Calculated properties

Calculations on a Ga atom (bonded to 4 O; 3.37 Å from the defect) at an O vacancy (charge +2; the missing O was bonded to 1 In, 1 Ga and 1 Zn; nearest metals In at 2.3 Å, Zn at 2.4 Å, Ga at 2.8 Å, In at 3.1 Å and Ga at 3.4 Å) in a-InGaZnO4 (low density, 5.24 g/cc) with LAK on r2SCAN geometries (remark: such values missed their lab check; a learned potential made the glass) yield a C_Q(⁷¹Ga) of 17.8 MHz.